Calculations on InAl₂P₂As in P3m1, #156 with HSE06 yield a computed lowest direct bandgap of 1.641 eV and a hole effective mass (harmonic mean over directions) of 0.295 m0.
Calculations on Li3GaTe4 in I-42m with HSE06 yield an enthalpy of formation of -0.6 eV per atom.